First-principles data

r²SCAN run on tetragonal calcium copper arsenide CaCuAs (P4/nmm) finished: volume per atom = 19 Å³ per atom
r²SCAN run on CrFe5Al2 (I4/mmm), -1.2% uniaxial strain along [001] (remark: doubtful: it relaxed to a cell whose proportions differ from the given one's by over 8%) finished: volume per atom = 12 Å³ per atom